{"formula": "PbBi2HfO6", "sg": "R3", "xc": "v2-sregTM", "directionally averaged hole effective mass (harmonic mean) [mₑ]": 0.989, "median of the energy distribution of optical transitions [eV]": 5.830}